Simulation summary

Pd substituting for Si (Pd_Si) in xifengite (Fe5Si3) (x_Pd = 8.33%) was studied in DFT (PBEsol), where its density of states within about 0.4 eV of the Fermi energy equals 0.888 states/eV per atom, its spin polarisation near the Fermi level equals -37.87 %, its net spin magnetization integrated over the cell equals 32.94 Bohr magnetons and its highest spin moment of any atom equals 2.389 Bohr magnetons.

Neutral antisite Se on the Te sublattice (Se_Te) (site 2 of 2) in Pt5S5Se3Te2 (P3m1, no. 156) (pure-element reservoirs, 45-atom supercell) was studied in PET-MAD-S 1.6 (machine-learned potential) (remark: doubtful: it includes the strain energy of another functional's geometry), where its E_form equals -0.29 eV.

Within DFT (PBEsol), neutral antisite Ti on the In sublattice (Ti_In) (site 1 of 2) in CaIn2O6Ti (R3, no. 146) (simulation box of 40 atoms) (remark: doubtful: the moment doesn't fit the electron count, so bands are partly filled on this k-mesh) is found to have a net spin magnetization integrated over the cell of 0.512 Bohr magnetons and a highest spin moment of any atom of 0.065 Bohr magnetons.

Within HSE06 hybrid DFT, Co3NiRh2 (C2/m, no. 12) is found to have a theoretical band gap Eg of 0.00 eV.

Within BLYP, the CIn2Ti4 (001) surface (I41/amd, no. 141) (6.4 Å thick) (remark: doubtful: it includes the strain energy of another functional's geometry) is found to have a surface energy γ of 0.66 J/m2.

Within r2SCAN meta-GGA, a neutral Sc monovacancy (V_Sc) in InRu3Sc4 (P4/mmm, no. 123) (simulation box of 32 atoms) is found to have a density of states within about 0.4 eV of the Fermi energy of 0.552 states/eV per atom.

Within MS-B86bl, the MoPt4Rh4 (100) surface (I4/mmm, no. 139) (12.2 Å thick) is found to have a density of states within about 0.2 eV of the Fermi energy of 1.158 states/eV per atom.

Within r2SCAN meta-GGA, a neutral vanadium monovacancy (v_V) in CRhV2 (P63/mmc, no. 194) (simulation box of 32 atoms) is found to have a density of states within about 0.4 eV of the Fermi energy of 0.764 states/eV per atom.